Computed values

hexagonal La2O3(0001) + 5.8 HF/nm² (adsorbed on the bare surface), surface unit cell of 1.20 nm² | r2SCAN+rVV10 (remark: a rebuilt layer, which a real surface needn't reach; from a provisional projection) | pre-modification ⟨ICOHP(O–La)⟩ over unbroken backbonds of outward-displaced surface O coordinated by 1 added H: -1.93 eV | ICOHP_avg of retained O–La back bonds following the modification step (lifted surface O coordinated by 1 introduced H): -2.38 eV